Simulation summary

## amorphous Ga2O3, O atom (bonded to 3 Ga; 3.63 Å from the defect) at an O vacancy with one H 2.3 Å away (charge -1; as H on metal; the missing O was bonded to 3 Ga; the metals nearest to the vacant site are Ga at 1.0 Å, Ga at 1.7 Å, Ga at 3.0 Å, Ga at 3.5 Å and Ga at 3.6 Å)
HSE06 on r2SCAN geometries results
remark: such values missed their lab check; a learned potential made the glass; metals trap two of the electrons; includes a lasting rearrangement of the glass
oxygen-17 quadrupolar coupling C_Q: 6.25 MHz

## amorphous oxide of In and Ga in the atomic ratio 1:2, O atom (bonded to 1 In and 3 Ga at 1.90 to 2.24 Å), defect-free, quenched sample 3
r²SCAN results
remark: such values missed their lab check; a learned potential made the glass
oxygen-17 quadrupolar coupling C_Q: 1.60 MHz
EFG asymmetry parameter η: 0.08